Computed values

When the gas-phase ligand exchange Pt(MeCp)(CH3)3 + BCl3 → Pt(MeCp)(CH3)2Cl + BCl2CH3 is calculated with PBE0-D3(BJ)//ωB97X-D3(BJ) (remark: not checked against measurements; part of the path wasn't followed, so the barrier may be higher), the enthalpy barrier at 298 K with respect to the free reactants on the singlet potential energy surface is 62.3 kJ/mol.
We ran LAK on B2 RuAl (Pm-3m) (remark: not checked against measurements) and found that its total Fermi surface area, summed over both spins is 54.8 Å⁻², its average carrier speed at the Fermi level is 7.36 ×10⁵ m/s and its electronic density of states at the Fermi energy, N(EF) is 0.772 states/(eV atom).
We ran r²SCAN+rVV10//rev-vdW-DF2 on the reaction SiF2CH3* → SiFCH3* + F* on Co/Si-terminated CoSi(100) (remark: not checked against measurements; the slab's lower magnetic state isn't used) and found that its reaction energy with each species adsorbed separately is 0.49 eV.
When MoOF4 adsorbed on a full inhibitor layer of bis(dimethylamino)dimethylsilane (bound by SiMe2(NMe2)2 → SiC6H17N2* + ½ H2; 2.0 per nm²), less one molecule per cell, on clean (110) surface of molybdenum (1.54 nm² cell, gas at 10 Pa) is calculated with transition-state theory on r²SCAN+rVV10 (remark: not checked against measurements; with estimated vibrations), the log10 of the fractional coverage of physisorbed or chemisorbed intact molecules in equilibrium with the gas at 400 °C, not counting reactions is 0.0.
When tetragonal Nb5Ni4P4 (I4/m, #87) (r2SCAN structure) is calculated with LAK, the average carrier speed at the Fermi level is 2.80 ×10⁵ m/s.
When the reaction O-H* + MoO2Cl2 → O-MoO2Cl* + HCl at a full inhibitor layer of 1,2,4-triazole (bound by triazole + OH* → C2H2N3* + H2O; 3.4 per nm²) on amorphous SiO2 surface bearing 4.1 OH groups per nm² (1.45 nm² cell) is calculated with r²SCAN+rVV10 (remark: one patch of a glass that a learned potential made; the slab has a lower form), the Bader charge of the reacting O atom at the transition state is -1.46 e, the Bader charge of the reacting H atom at the transition state is 0.47 e, the Bader charge of the reacting Mo atom at the transition state is 2.56 e and the Bader charge of the reacting Cl atom at the transition state is -0.48 e.
When an inhibitor layer of butanethiol (bound by BuSH → C4H9S* + ½ H2) on bare Co(0001) (1.47 nm² cell) is calculated with r²SCAN+rVV10 (remark: this method missed its lab check on layers' densities and losses), the saturation density of molecules, until sites are exhausted or further molecules bind over 1.5 eV more weakly than the first is 6.1 molecules per nm².
We ran transition-state theory on PBEsol with r²SCAN+rVV10's prefactor on an isolated W adatom at a close-packed step edge of Cu(100) (remark: the same calculation in r2SCAN+rVV10 missed its lab check on barriers; the adatom is metastable, as it's lower once it enters or rearranges the surface; functionals disagree on its spin; the prefactor is assumed, and may be tenfold off) and found that its step-edge exchange rate per path for adatom descent at 25 °C is 6.2e+07 s⁻¹, its step-edge exchange rate per path for adatom descent at 100 °C is 5.1e+08 s⁻¹, its step-edge exchange rate per path for adatom descent at 250 °C is 5.7e+09 s⁻¹ and its step-edge exchange rate per path for adatom descent at 400 °C is 2.2e+10 s⁻¹.